Task: estimate the r2SCAN on HSE06 geometries result for oxygen substituting for nitrogen next to oxygen substituting for nitrogen (O<sub>N</sub>–O<sub>N</sub>) in wurtzite AlN [P6<sub>3</sub>mc] (charge -1, spin 1/2, about C1 symmetry, nucleus: Al with 3 N at 1.94 to 1.98 Å and 1 Al at 2.54 Å, 3.0 Å from the atom with the most spin) (remark: this charge is never the stable one; the isotropic part lacks core polarization).
Answer: isotropic component of the aluminum-27 hyperfine interaction -76.6 MHz and ²⁷Al anisotropic hyperfine constant b (A∥ = a + 2b) 12.6 MHz